At the r²SCAN level, VMnRuGe (space group F-43m) shows a formation energy from the elements of -0.29 eV per atom.
According to r²SCAN, LuTaTc2 (space group P4/mmm) has a calculated energy gap of 0.00 eV.
At the r2SCAN+U level, BaNi4O8 (space group P-3m1) shows a formation energy from the elements of -1.22 eV per atom.
At the r2SCAN (on a learned potential's structures, which DFT didn't relax again where its forces were small, with any size correction from that potential's own relaxations) level, Na3SbS4 (space group I-42m) (ion: Na, by: vacancy, directions: 1) shows a Na vacancy migration barrier of 0.10 eV.
At the r2SCAN+U level, PbCr2O4 (space group Fd-3m) shows a density ρ of 7.06 g/cm^3 and an E_hull (compound itself excluded from the hull) of 114 meV atom⁻¹.
According to r2SCAN+rVV10, SeO2 (space group Cmce) has a total magnetic moment per atom of 0.00 μB/atom.
According to r2SCAN+rVV10, Ba2MnO3(OH) (space group P21) has a mean atomic volume of 13.9 Å³/atom.
At the r²SCAN level, ScP5 (space group P21/m) shows a density ρ of 2.95 g/cm^3 and a crystal binding energy relative to isolated atoms of 4.03 eV per atom.
According to PBE, VReRuGe (space group P4/nmm) has a mean atomic volume of 13.9 Å³/atom.
According to PBE, Ba3SnO (space group Imma) has a formation energy from the elements of -1.43 eV per atom.
According to HSE06, CsRbPb2I6 (space group Fm-3m) has a calculated energy gap of 1.76 eV.
At the r²SCAN level, LaPS (space group Pnma) shows a mean atomic volume of 22.9 Å³/atom.
According to HSE06, BaCd(SO4)2 (space group C2) has a total magnetic moment per atom of 0.00 μB/atom.
At the HSE06 level, TlC19F5 (space group P3) shows a calculated energy gap of 0.09 eV.
According to r²SCAN, U2O3(AsO4)(PO4) (space group I-4m2) has a formation energy from the elements of -2.57 eV per atom.
According to r²SCAN, europium disilicide (space group P-3m1) has a shear modulus μ of 39 GPa and a modulus of elasticity of 97 GPa.
According to r2SCAN+U, CaMn(SeO3)2 (space group Pc) has a density ρ of 4.24 g/cm^3.
At the r²SCAN level, Na2AgF4 (space group Cmce) shows a density ρ of 4.10 g/cm^3, an E_hull (compound itself excluded from the hull) of 147 meV atom⁻¹, a crystal binding energy relative to isolated atoms of 3.35 eV per atom and a DOS(E_F) of 0.70 per eV per atom.
At the LAK level, sodium monophosphide (space group P212121) shows a density ρ of 2.14 g/cm^3 and an E_hull (compound itself excluded from the hull) of -18 meV atom⁻¹.
According to HSE06, NaLi3(SO4)2 (space group P1) has a formation energy from the elements of -1.93 eV per atom.
At the HSE06 level, Hf3TeSe6 (space group P21/m) shows a calculated energy gap of 0.75 eV.
At the r2SCAN+rVV10 level, CrOF (space group P-3) shows a maximum on-site magnetic moment of 2.36 μ_B, a μ_0M_s of 0.00 T and an energy of the lowest non-ferromagnetic order relative to the ferromagnetic state of -46 meV per magnetic atom.
At the r²SCAN level, LiBa2InS4 (space group C2) shows a density ρ of 4.12 g/cm^3, an E_hull (compound itself excluded from the hull) of 107 meV atom⁻¹ and a crystal binding energy relative to isolated atoms of 4.17 eV per atom.
According to r2SCAN+U, LiCrV2O4 (space group Cmmm) has a maximum on-site magnetic moment of 2.43 μ_B, a μ_0M_s of 0.00 T and an energy of the lowest non-ferromagnetic order relative to the ferromagnetic state of -193 meV per magnetic atom.
At the r²SCAN level, Li5NCl2 (space group Immm) shows a formation energy from the elements of -1.27 eV per atom.
At the HSE06 level, ThICl3 (space group I212121) shows a calculated energy gap of 3.88 eV.
According to r²SCAN, LiPd2Al (space group Fm-3m) has a formation energy from the elements of -0.81 eV per atom.
According to r²SCAN, Fe3CrO6 (space group R3) has a mean atomic volume of 9.9 Å³/atom.
At the HSE06 level, RbNa2HoBr6 (space group C2) (remark: 4f levels left out) shows a calculated energy gap of 5.83 eV.
At the r2SCAN+rVV10 level, PbLuCuS3 (space group R3m) shows a formation energy from the elements of -1.23 eV per atom.
At the PBEsol+DMFT at 600 K, paramagnetic level, vanadium monoxide (space group P63/mmc) (double counting: following, kelvin: 600) shows a DMFT gap in the paramagnetic phase of 1.5 eV, a DMFT long-time local moment along one axis in the paramagnetic state, maximum over sites of 2.8 μ_B and a largest DMFT instantaneous local moment m_inst along the spin quantisation axis of 2.90 μ_B.
At the r2SCAN+U level, CsFeTiO4 (space group Pmma) shows a density ρ of 3.30 g/cm^3 and an E_hull (compound itself excluded from the hull) of 53 meV atom⁻¹.